Within TASK on r2SCAN geometries, rhombohedral (R3m) InGaZnO<sub>4</sub> in which 1% of the O is replaced by F ([F] = 4.9×10²⁰ cm⁻³) (crystal with Ga and Zn in separate layers, periodic array of neutral dopants, site beside 1 Ga and 3 Zn, at the undoped r2SCAN lattice, site symmetry 3m, no spin-orbit coupling) (remark: not checked against measurements; another form is close in energy, and other methods may prefer it) is found to have a rigid-band E<sub>F</sub> − E<sub>CBM</sub> of the pure host at equal electron concentration of 0.714 eV and a DOS at the Fermi level in the rigid-band approximation (undoped host, same electron density) of 1.2e+21 per eV per cm³. He bound to the Ti vacancy in TiSi (titanium monosilicide) in Pnma was studied in r2SCAN+rVV10 on rescaled r2SCAN geometries (remark: not checked against measurements), where its log10 of the vacancy-to-host-atom ratio at which half of the helium is trapped at 100 °C equals -38.5, its log10 of the vacancy-to-host-atom ratio at which half of the helium is trapped at 400 °C equals -21.3 and its log10 of the vacancy-to-host-atom ratio at which half of the helium is trapped at 800 °C equals -13.3. Within ωB97M-V/SMD//B3LYP-D4, the aqueous oxidation of the Si-As bond of SiH2(OH)-AsH2 (a cluster model of arsenic-doped silicon) by H2O2 with NH3 (3 further explicit waters, etchant at 1 mol/L, its parts already together, multistep oxidation) (remark: this method missed its lab check) is found to have a gas-phase ΔE<sub>el</sub> part of the activation Gibbs energy at 25 °C of 44.2 kJ/mol, a contribution of implicit solvation to the free energy of activation at 25 °C of -52.5 kJ/mol, a zero-point vibrational energy (ZPVE) contribution to the Gibbs energy of activation at 25 °C of 10.5 kJ/mol, a thermal enthalpy component of the free energy barrier at 25 °C of -1.4 kJ/mol and a −TΔS‡ at 25 °C of 56.9 kJ/mol. Within optB86b-vdW on r2SCAN geometries, Rh migration by the vacancy mechanism in ZrN in Fm-3m (on N's site, paired with a vacancy of N) (remark: the same calculation in r2SCAN missed its lab check) is found to have an activation energy of diffusion at a fixed vacancy concentration of 3.30 eV.